DFT results

crystal & symmetry & case & functional & result \\
\hline
Al₄AsBi₃ & R3m & - & optPBE-vdW & energy of formation -0.1 eV per atom \\
Sc₂PN & P4/mmm & under 3 GPa & MS-PBEl & volume 15 Å³ per atom \\
W₂GeSi₃ & P4mm & - & LDA & density of states within about 0.2 eV of the Fermi level 0.114 states/eV per atom \\
MgCd₂O₃ & P3̄m1 & - & PBEsol & theoretical band gap 0.6 eV \\